PH₃/m-HfO₂(1̄11), hydroxylated (terminal OH: 2.3 nm⁻², bridging OH: 2.3 nm⁻², H₂O: 2.3 nm⁻²), molecular adsorbate, areal density 0.76 nm⁻² by r²SCAN+rVV10 => shortest bond from adsorbate P to surface Hf 2.87 Å, largest change in P-H bond length on adsorption -0.010 Å